Simulation summary

| Compound | Space group | Functional | Remark | Formation energy from the elements [eV per atom] |
|---|---|---|---|---|
| In5Sb3Se3 | Pmm2 | PET-MAD-S 1.6 (machine-learned potential) | - | -0.40 |
| MgLaPd2Ge2 | P-3m1 | HSE06 | doubtful: it includes the strain energy of another functional's geometry | -0.91 |